DFT results

crystal; space group; system; experiment; functional; remark; result
Cu3Au-type InPt3; -; biaxially strained by +0.8% in the (111) plane; -; GGA-PBEsol; without LO-TO splitting; highest Γ-point phonon frequency 185 cm-1
rhombohedral bismuth ferrite; R3c, rhombohedral; biaxially strained by -2% in the (0001) plane; BiFeO3 (perovskite): saturation moment per atom = 0.01 μB (in a saturating field, 5 K, weak ferromagnetism of canted antiferromagnet, epitaxial film, SQUID magnetometry); LAK; -; net spin moment 0.00 μ_B/atom